1. α-cristobalite SiO₂(101) terminated by 4.9 non-geminal single silanol groups per nm², reaction O-H* + Co(MeCp)2 → O-Co(MeCp)* + MeCpH (first ligand exchange), 1.63 nm² cell: HSE06-D3(BJ)//r²SCAN+rVV10 with a ωB97M-V cluster correction (remark: not checked against measurements) adsorption energy before reaction (negative if bound) -0.91 eV, reaction energy (from the separated reactants to the adsorbed products, before desorption) 0.46 eV
2. hydroxylated wurtzite ZnO(0001), with 5.6 bridging OH per nm², reaction O-InMe(dmp)* + H2O → O-In(OH)(dmp)* + CH4 (co-reactant's ligand exchange; following O-H* + InMe2(dmp) → O-InMe(dmp)* + CH4; the grafted In is bonded to one O and one OH of the surface; dmp = 3-dimethylaminopropyl), 1.08 nm² cell: ωB97M-V//r²SCAN+rVV10 (remark: not checked against measurements; the polar slab has an unscreened field; the reference surface relaxed to a lower form) adsorption energy before reaction (negative if bound) -0.99 eV, reaction energy (from the separated reactants to the separated products, at the best site found) -0.79 eV
3. clean (001) surface of silicon with 2×1 periodicity, reaction SiH2Cl2(g) → SiHCl2* + H* (dissociative adsorption) at neighbouring atoms of two dimers in one row (bare Si and bare Si), 2.36 nm² cell: r²SCAN+rVV10 (remark: not checked against measurements) adsorption energy before reaction (negative if bound) -0.49 eV
4. Ge(100)-(2×1), with one H on each dimer atom, reaction Ge-H* + BCl3 → Ge-Cl* + BHCl2 (ligand's swap with surface hydrogen), 1.28 nm² cell: HSE06-D3(BJ)//r²SCAN+rVV10 (remark: not checked against measurements) adsorption energy before reaction (negative if bound) -0.42 eV, reaction energy (from the separated reactants to the separated products) -0.13 eV, reaction energy (from the separated reactants to the adsorbed products, before desorption) -0.51 eV, desorption energy of the gaseous product 0.38 eV
5. bare (001) surface of monoclinic HfO₂, etch step *HfBr2 + HBr(g) → *HfBr2-Br + H (on 1 O), where Br is shared with Hf (HBr splitting its H-Br bond; once the site has reacted with 2 HBr), 1.06 nm² cell: ωB97M-V//r²SCAN+rVV10 (remark: not checked against measurements; the surface is metastable, as it has a lower form) adsorption energy before reaction (negative if bound) -0.30 eV
6. clean (001) surface of silicon with 2×1 periodicity, reaction SnH4(g) → SnH3* + H* (dissociative adsorption) at neighbouring atoms of two dimers in one row (bare Ge and bare Ge), 2.36 nm² cell: HSE06-D3(BJ)//r²SCAN+rVV10 (remark: not checked against measurements) adsorption energy before reaction (negative if bound) -0.88 eV
7. clean InAs(110), reaction SiH4(g) → SiH3* + H* (dissociative adsorption; SiH3 goes to the As atom and H to the In atom) at two bonded surface atoms (bare In and bare As), 1.57 nm² cell: ωB97M-V//r²SCAN+rVV10 (remark: not checked against measurements) adsorption energy before reaction (negative if bound) -0.38 eV, reaction energy (from the separated reactants to the product) 0.67 eV, reaction energy (from the separated reactants to the product, at the best site found) -0.52 eV
8. hydroxylated α-Al2O3(0001), with 15.3 bridging OH per nm², reaction O-H* + SiMe2(OMe)2 → O-SiMe2(OMe)* + MeOH (first ligand exchange), 1.37 nm² cell: RPBE//r²SCAN+rVV10 (remark: not checked against measurements) adsorption energy before reaction (negative if bound) 0.22 eV, reaction energy (from the separated reactants to the separated products) 0.77 eV, reaction energy (from the separated reactants to the separated products, at the best site found) 0.62 eV, reaction energy (from the separated reactants to the adsorbed products, before desorption) 0.55 eV, desorption energy of the gaseous product 0.22 eV
9. β-ZrF₄ (1̄11) surface, ligand transfer F* + AlH(CH3)2 → H* + AlF(CH3)2, which hands H to a top Zr atom (originally bonded to 6 F), 1.80 nm² cell: r²SCAN+rVV10 (remark: not checked against measurements) adsorption energy before reaction (negative if bound) -1.60 eV, reaction energy (from the separated reactants to the separated products) 0.55 eV, reaction energy (from the separated reactants to the adsorbed products, before desorption) -1.23 eV, desorption energy of the gaseous product 1.77 eV, reaction energy (from the separated reactants to the separated products, in the surface's lowest form found) 0.43 eV
10. F-covered GaN(0001) having three F atoms for each four uppermost Ga, ligand transfer F* + Hacac → acac* + HF, which hands acac to a top Ga atom (originally bonded to 3 N and 3 F), 1.40 nm² cell: ωB97M-V//r²SCAN+rVV10 (remark: not checked against measurements; the polar slab has an unscreened field) adsorption energy before reaction (negative if bound) -3.01 eV
11. NH₂/NH-terminated β-Si₃N₄(0001) (6.0 and 6.0 nm⁻², respectively), reaction N-H* + InEt3 → N-InEt2* + C2H6 (first ligand exchange), 1.50 nm² cell: HSE06-D3(BJ)//r²SCAN+rVV10 with a ωB97M-V cluster correction (remark: not checked against measurements) adsorption energy before reaction (negative if bound) -1.32 eV, reaction energy (from the separated reactants to the separated products) -1.04 eV, reaction energy (from the separated reactants to the adsorbed products, before desorption) -1.34 eV, desorption energy of the gaseous product 0.31 eV
12. AlN(101̄0) with each surface Al terminated by one F and each surface N by one H, etch step *Al + *NH2 + HBr(g) → *Al-Br + NH3(g) (HBr turning NH2 into NH3; once the site has reacted with 1 HBr), 0.93 nm² cell: rev-vdW-DF2//r²SCAN+rVV10 (remark: not checked against measurements; the reference surface relaxed to a lower form) adsorption energy before reaction (negative if bound) -0.38 eV
13. (0001) face of 4H-SiC with one hydrogen atom bonded to every surface silicon atom, etch step (*C)3Si• + CH3F(g) → (*C)3SiF + CH3(g) (the dangling bond taking F from CH3F), 0.98 nm² cell: r²SCAN+rVV10 (remark: not checked against measurements; on the hexagonally stacked one of this polytype's two terraces) adsorption energy before reaction (negative if bound) -0.13 eV, reaction energy (from the separated reactants to the separated products) -1.87 eV, reaction energy (from the separated reactants to the adsorbed products, before desorption) -1.97 eV, desorption energy of the gaseous product 0.10 eV
14. clean (110) surface of GaAs, reaction PH3(g) → PH2* + H* (dissociative adsorption; PH2 goes to the Ga atom and H to the P atom) at two bonded surface atoms (bare Ga and bare P), 1.35 nm² cell: HSE06-D3(BJ)//r²SCAN+rVV10 (remark: not checked against measurements) adsorption energy before reaction (negative if bound) -0.97 eV, reaction energy (from the separated reactants to the product) -1.05 eV